When a EuGa14SiAs16(112) slab (No. 121) is calculated with r2SCAN, the E_surf is 0.7 J m-2.